DFT results

Formula	Symmetry	System	Theory	Remark	Result	experimental value
ZrTiSe4	P21/m	-	DFT-r2SCAN	doubtful: it includes the strain energy of another functional's geometry	formation energy -1.3 eV per atom	-
NiIr2Sn2	I41/amd	-	DFT-PBE	-	formation energy 0.1 eV per atom	-
C5Si4Sn	Imm2, #44	-	GFN1-xTB (tight binding)	-	v_t (polycrystal) 5.394 km/s; θ_D^el 786.6 K	-
BrINi	R3m, #160	-	MACE-MPA-0+D3(BJ) (machine-learned potential)	-	G_VRH 12.06 GPa; modulus of elasticity (Hill average) 30.71 GPa; elastic stiffness constant C11 67.79 GPa; elastic stiffness constant C12 26.43 GPa; elastic stiffness constant C13 4.75 GPa; elastic stiffness constant C33 26.45 GPa	-
Mo3ReS5Se3	P3m1, #156	+2.4% uniaxial strain along [11-20], other dimensions held	r2SCAN+D3(BJ)	-	⟨d_NN⟩ 2.436 angstrom; min. Re–1NN distance 2.367 angstrom; longest Re bond length in the first coordination shell 2.529 angstrom	-
HfVB2 (hafnium vanadium boride)	Pmn21, #31	-	PET-OMAD-S (machine-learned potential)	-	bulk modulus B 211 GPa	-
Nb-Al compound NbAl	P-6m2, #187	-	DFT-PBEsol	-	lowest zone-center optical phonon frequency (negative if imaginary) 177.1 cm^-1	-
Mg-Au compound Mg5Au	R32, #155	-	DFT (LDA)	-	cell volume per atom 19 Å³ per atom	-
CoNiGeSi	P21	+1.2% uniaxial strain along [010]	DFT-PBE	-	lattice parameter a 4.546 angstrom; b 4.640 angstrom; unit-cell edge length c 4.561 angstrom; mass per unit volume 7.537 g cm⁻³; ⟨d_NN⟩ 2.354 angstrom; min. Co–1NN distance 2.315 angstrom	-
WMoFeB2	Cmmm	-	DFT-r2SCAN	-	density of electronic states g(E) within roughly 0.2 eV on either side of the Fermi level 0.422 states/eV per atom; near-E_F spin polarization 9.99 %; maximum spin magnetic moment on a single atom 2.376 μB	-
4H-CSi	-	-	SCAN	doubtful: it includes the strain energy of another functional's geometry	formation energy -0.3 eV per atom	formation enthalpy -66.6 kJ/mol (4H)
K-Ni-Hg compound KNi2Hg9	P6/mmm, #191	-	r2SCAN+rVV10	-	density of electronic states g(E) within roughly 0.4 eV on either side of the Fermi level 0.433 states/eV per atom	-
SnMgSeTe	P3m1	-	DFT-PBE	without LO-TO splitting	highest phonon wavenumber at q = 0 (without LO–TO splitting) 228 cm^-1	-
ZrTaSi4	F222	-	PET-OMAD-S (machine-learned potential)	-	lowest zone-center optical phonon frequency (negative if imaginary) 147.0 cm^-1	-
In-Ga-Bi compound InGa2Bi3	P3m1, #156	-0.8% biaxial strain in the (0001) plane	DFT-PBEsol	-	lattice strain Δd/d_0 of the (0001) planes 0.613 %	-
Na4SrSe2F2	P4/mmm	-	HSE06+D3(BJ)	-	theoretical band gap E_g 2.3 eV	-